DFT results

formula	space group	functional	result
Sr<sub>2</sub>Bi<sub>2</sub>Ti<sub>2</sub>OF<sub>2</sub>	I4/mmm	DFT (r2SCAN)	first moment of the normalized strontium partial phonon density of states 125 cm^-1; first moment of the normalized bismuth partial phonon density of states 86 cm^-1; first moment of the normalized titanium partial phonon density of states 206 cm^-1; first moment of the normalized oxygen partial phonon density of states 386 cm^-1; first moment of the normalized fluorine partial phonon density of states 246 cm^-1
Zn3Al2Te6	R3	r²SCAN+rVV10	first moment of the normalized zinc partial phonon density of states 137 cm^-1; first moment of the normalized aluminum partial phonon density of states 279 cm^-1; first moment of the normalized tellurium partial phonon density of states 109 cm^-1
Y2Cu2O5	Pnma	DFT (r2SCAN)	first moment of the normalized yttrium partial phonon density of states 185 cm^-1; first moment of the normalized copper partial phonon density of states 200 cm^-1; first moment of the normalized oxygen partial phonon density of states 415 cm^-1
In<sub>2</sub>GeTe	I-42d	r²SCAN+rVV10	first moment of the normalized indium partial phonon density of states 108 cm^-1; first moment of the normalized germanium partial phonon density of states 173 cm^-1; first moment of the normalized tellurium partial phonon density of states 101 cm^-1
ScTaO<sub>4</sub> (scandium orthotantalate)	P2<sub>1</sub>/c	DFT (r2SCAN)	first moment of the normalized scandium partial phonon density of states 268 cm^-1; first moment of the normalized tantalum partial phonon density of states 170 cm^-1; first moment of the normalized oxygen partial phonon density of states 447 cm^-1
Y(SeO<sub>3</sub>)F	P2<sub>1</sub>/c	DFT (r2SCAN)	first moment of the normalized yttrium partial phonon density of states 184 cm^-1; first moment of the normalized selenium partial phonon density of states 263 cm^-1; first moment of the normalized oxygen partial phonon density of states 427 cm^-1; first moment of the normalized fluorine partial phonon density of states 288 cm^-1
LaIr2B2	Fddd	DFT (r2SCAN)	first moment of the normalized lanthanum partial phonon density of states 102 cm^-1; first moment of the normalized iridium partial phonon density of states 142 cm^-1; first moment of the normalized boron partial phonon density of states 510 cm^-1
Ba3Se2S	Immm	r²SCAN+rVV10	first moment of the normalized barium partial phonon density of states 88 cm^-1; first moment of the normalized selenium partial phonon density of states 112 cm^-1; first moment of the normalized sulfur partial phonon density of states 167 cm^-1
Ni<sub>7</sub>Si	Fm-3m	DFT (r2SCAN)	first moment of the normalized nickel partial phonon density of states 214 cm^-1; first moment of the normalized silicon partial phonon density of states 267 cm^-1
Ba3Al2P4	C2/c	r²SCAN+rVV10	first moment of the normalized barium partial phonon density of states 82 cm^-1; first moment of the normalized aluminum partial phonon density of states 286 cm^-1; first moment of the normalized phosphorus partial phonon density of states 237 cm^-1
sigma-phase Ta<sub>2</sub>Al	-	DFT (r2SCAN)	first moment of the normalized tantalum partial phonon density of states 131 cm^-1; first moment of the normalized aluminum partial phonon density of states 309 cm^-1
LaCoC2	Cc	DFT (r2SCAN)	first moment of the normalized lanthanum partial phonon density of states 125 cm^-1; first moment of the normalized cobalt partial phonon density of states 217 cm^-1; first moment of the normalized carbon partial phonon density of states 601 cm^-1
BaB<sub>2</sub>S<sub>4</sub>	P2<sub>1</sub>/c	DFT (r2SCAN)	first moment of the normalized barium partial phonon density of states 80 cm^-1; first moment of the normalized boron partial phonon density of states 592 cm^-1; first moment of the normalized sulfur partial phonon density of states 280 cm^-1
Zn2GaTaN4	Pmn21	DFT (r2SCAN)	first moment of the normalized zinc partial phonon density of states 178 cm^-1; first moment of the normalized gallium partial phonon density of states 228 cm^-1; first moment of the normalized tantalum partial phonon density of states 183 cm^-1; first moment of the normalized nitrogen partial phonon density of states 559 cm^-1
SrCa(O<sub>2</sub>)<sub>2</sub>	C2	DFT (r2SCAN)	first moment of the normalized strontium partial phonon density of states 154 cm^-1; first moment of the normalized calcium partial phonon density of states 220 cm^-1; first moment of the normalized oxygen partial phonon density of states 371 cm^-1
G-phase Sc<sub>6</sub>Co<sub>16</sub>Si<sub>7</sub>	-	DFT (r2SCAN)	first moment of the normalized scandium partial phonon density of states 213 cm^-1; first moment of the normalized cobalt partial phonon density of states 218 cm^-1; first moment of the normalized silicon partial phonon density of states 312 cm^-1